formula & system & method & remark & result \\
\hline
NH$_{2}$/H-terminated Si(100)-(2×1) (one of each per dimer, all NH$_{2}$ on the same side of the dimer row) & band of the wag of NH2 bonded to Hf and Si (one mode per cell) at the reacting site after the step N-H* + HfCl4 → N-HfCl3* + HCl, computational cell 1.2 nm² in area & r²SCAN+rVV10 & not checked against measurements; this method's intensities are noisy on Si and Ge, and weak ones by twofold or more; the product may have lower forms & infrared band strength per cell for out-of-plane polarisation 22 km/mol \\
hydroxylated α-cristobalite SiO$_{2}$(101) (single silanols, 4.9 OH/nm²) & band of the umbrella of CH3 bonded to C (6 modes per cell) at the reacting site after the step O-H* + Mo(NtBu)2(NMe2)2 → O-Mo(NtBu)2(NMe2)* + HNMe2, computational cell 1.6 nm² in area & PBEsol & not checked against measurements; the product may have lower forms; rough, from few k-points & in-plane infrared intensity I$_{x}$ + I$_{y}$ per cell 55 km/mol \\